Simulation summary

compound  symmetry  system  functional  remark  result  experiment
BaCa<sub>2</sub>SiO<sub>5</sub>  P-42m  -  r²SCAN  -  average high-frequency dielectric constant 3.227; isotropically averaged refractive index n(λ → ∞) 1.796; optical birefringence (extraordinary minus ordinary) 0.003  -
Al<sub>4</sub>NP<sub>2</sub>As  Cm  -  GFN1-xTB (tight binding)  -  bulk modulus K 72 GPa  -
Nb2AlC MAX phase  P63/mmc  -  r²SCAN  without LO-TO splitting  highest optical phonon frequency at Γ 633 cm^-1  -
GaClBr2  P1  on the lattice of InClBr2  PET-MAD-S 1.6+D3(BJ) (machine-learned potential)  -  lowest optical phonon frequency at Γ (imaginary shown as negative) 58.66 cm^-1  -
ZrTiTa2Si2  P4mm  -  optB88-vdW  doubtful: it includes the strain energy of another functional's geometry  energy relative to the composition-weighted average of ZrTaSi and TiTaSi in their P4/nmm forms 13.57 meV per atom  -
In<sub>4</sub>Al<sub>2</sub>PBi<sub>5</sub>  P3m1  -  LDA  -  heat of formation 0.04 eV atom⁻¹  -
CaAgAl4  F-43m  -  HSE  doubtful: it includes the strain energy of another functional's geometry  heat of formation -0.03 eV atom⁻¹  -
Mg<sub>3</sub>Zn<sub>3</sub>Se<sub>4</sub>Te<sub>2</sub>  P3m1  -  r²SCAN  without LO-TO splitting  highest optical phonon frequency at Γ 312 cm^-1  -
Y<sub>2</sub>PtAg  Fm-3m  -  WC  -  lowest optical phonon frequency at Γ (imaginary shown as negative) 53.00 cm^-1  -
ZnAt<sub>2</sub>  P4<sub>2</sub>/nmc  -  r2SCAN+D3(BJ)  -  m<sub>e</sub>* 0.16 m0  -
TaWS<sub>3</sub>Se  P3m1  -  rVV10  -  lowest optical phonon frequency at Γ (imaginary shown as negative) 19.89 cm^-1  -
L12 TaRh<sub>3</sub>  -  -2.4% uniaxial strain along [110]  GGA-PBEsol  -  DOS within ~0.2 eV of E<sub>F</sub> 0.516 states/eV per atom; mean carrier speed at the Fermi energy 5.406 10⁵ m/s; ΔE vs. the undeformed cell 12.86 meV per atom; axial stress under uniaxial loading (tensile positive) -12.24 GPa  -
Sr2ScO4  I4/mmm  -  HSE  -  stiffness matrix element C44 39.75 GPa; Poisson's ratio ν<sub>H</sub> in the Hill approximation 0.291; longitudinal wave velocity of the polycrystalline aggregate 6.343 km s⁻¹; speed of sound (shear waves, polycrystal) 3.445 km s⁻¹; elastic-constant Debye temperature T<sub>D</sub> 463.7 K  -
Y2CN2O2  P63/mmc  +1.5% uniaxial strain along [0001]  r²SCAN  -  average volume per atom 14.0 Å³/atom  -
Ba<sub>2</sub>CuZn  R3m  at 3 GPa  r²SCAN  -  a 4.406 Å; unit cell dimension c 22.79 Å; ρ 5.246 g/cm³; mean nearest-neighbor separation 2.910 Å; shortest Zn–neighbor distance in the first coordination shell 2.544 Å; longest Zn bond length in the first coordination shell 2.544 Å  -
La<sub>2</sub>InCd  P4/mmm  -  SCAN  -  DOS within ~0.2 eV of E<sub>F</sub> 1.011 states/eV per atom; mean carrier speed at the Fermi energy 2.588 10⁵ m/s  -
rock-salt SrS  -  -0.8% uniaxial strain along [111]  GGA-PBEsol  -  theoretical direct gap E<sub>g</sub>,dir 2.744 eV  unstrained SrS (NaCl structure, Fm-3m): smallest direct gap 4.83 eV (2 K, at X)
Rb<sub>2</sub>SCl<sub>6</sub>  Fm-3m  -0.5% uniaxial strain along [111]  GGA-PBEsol  -  static dielectric constant 8.4  -
AuAgIn  P4/nmm  -  GGA-PBEsol  -  lowest optical phonon frequency at Γ (imaginary shown as negative) 46.42 cm^-1  -
Na5CuO4  C2/m  -  HSE12s  -  theoretical direct gap E<sub>g</sub>,dir 2.857 eV  -
Nb<sub>10</sub>AgAu  C2/m  -  r²SCAN  -  elastic-constant Debye temperature T<sub>D</sub> 299.6 K  -
V<sub>2</sub>NbMoC<sub>3</sub>  R3m  -  GGA-PBEsol  -  heat of formation -0.38 eV atom⁻¹  -
Ga<sub>2</sub>SbB<sub>2</sub>P<sub>5</sub>  Cm  on the lattice of Ga2AlB2P5  r²SCAN  without LO-TO splitting  highest optical phonon frequency at Γ 722 cm^-1  -
SrCaAg2  P4/mmm  -  GGA-PBEsol  -  theoretical band gap 0.00 eV  -
Li2BaAsP  I4mm  -  PET-MAD-S 1.6 (machine-learned potential)  without LO-TO splitting  highest optical phonon frequency at Γ 390 cm^-1  -
BaCa<sub>3</sub>S<sub>4</sub>  Cmmm  -  HSE06+BSE  -  n<sub>BSE</sub>(589 nm) 2.422  -
TiN  -  +2% biaxial strain in the (111) plane, other dimensions held  GGA-PBEsol  -  lowest optical phonon frequency at Γ (imaginary shown as negative) 487.5 cm^-1  -
NaScO<sub>2</sub>  R-3m  at 12 GPa  GGA-PBEsol  -  a 3.298 Å; unit cell dimension c 18.05 Å; ρ 2.928 g/cm³; mean nearest-neighbor separation 1.921 Å; Na-site bond length averaged over the 6 nearest neighbours 2.249 Å  -
NbFeNiIn  Imm2  -  MACE-MPA-0 (machine-learned potential)  -  highest Γ-point phonon frequency of the simulation cell 200.9 cm^-1  -
MgLi<sub>2</sub>SiTe<sub>4</sub>  I-42m  -2% uniaxial strain along [100]  r2SCAN0  -  theoretical direct gap E<sub>g</sub>,dir 3.091 eV  -
CaAuLiGe<sub>2</sub>  I-4m2  -  HSE  -  theoretical band gap 0.00 eV  -
Al<sub>2</sub>S<sub>2</sub>Se  C2/m  -  PET-MAD-S 1.6+D3(BJ) (machine-learned potential)  -  average volume per atom 21.0 Å³/atom  -